First-principles data

At the PBEsol level, HgSnSe (P4/nmm) shows an optical reflectivity at a wavelength of 589 nm of 65.27 %, a n(193 nm) of 0.751 and an extinction coefficient k at 193 nm of 1.516.
According to r2SCAN, TiCoCuIr (F-43m) (remark: doubtful: the cell is unstable against strain in DFT) has a second-order elastic constant C11 of 139.6 GPa, a second-order elastic constant C12 of 238.1 GPa and a second-order elastic constant C44 of 130.3 GPa.
According to r²SCAN+D3(BJ), Ga2TeSe (P3m1) (P3m1 order with 33% unlike pairs) has an enthalpy of formation of -0.52 eV atom⁻¹.
At the r2SCAN level, Cu3AgHf2S4Se2 (P1) shows a volume of 21.7 Å3/atom.
At the LDA level, Li5PTe (P4/mmm) shows a second-order elastic constant C13 of 25.47 GPa, a second-order elastic constant C33 of 66.46 GPa, a second-order elastic constant C44 of 47.35 GPa, a polycrystalline Poisson's ratio ν (Hill average) of 0.179, a vL (polycrystal) of 5.328 km s⁻¹ and a shear sound speed (polycrystalline) of 3.332 km s⁻¹.
At the r2SCAN level, Ba2PbSi2O7 (I4/mmm) (at 10 gigapascals) shows a theoretical electronic band gap of 2.94 eV.
According to LDA, C18H15NO2 (P21) (at 1.5 GPa) has a CBM effective mass of 2.14 m_e.
At the MACE-MPA-0 (machine-learned potential) level, Co3Cu5 (P4/mmm) shows a G_VRH of 61.00 GPa, a Hill Young's modulus EH of 161.1 GPa, a second-order elastic constant C11 of 267.9 GPa, a second-order elastic constant C12 of 75.38 GPa, a second-order elastic constant C13 of 121.3 GPa and a second-order elastic constant C33 of 181.2 GPa.
At the r²SCAN+rVV10 level, Ti2FeNi9 (P4/mmm) shows a density of states N(E) averaged over approximately EF ± 0.4 eV of 0.418 states/eV per atom, a degree of spin polarisation around EF of -43.03 % and a max. atomic spin moment ms of 3.337 μ_B.
At the LDA level, TiZnAl (P63/mmc) shows an enthalpy of formation of -0.35 eV atom⁻¹.
At the HSE06 level, ZrHf4Co (P4/mmm) (under uniaxial strain of -2.4% in the [001] direction) shows a density of states N(E) averaged over approximately EF ± 0.2 eV of 0.756 states/eV per atom.
In the lab, Sc2S3 (Fddd) shows a band gap of 2.8 eV. According to mBEEF, Sc2S3 (discandium trisulfide) (Fddd) has a theoretical minimum vertical band gap of 1.677 eV.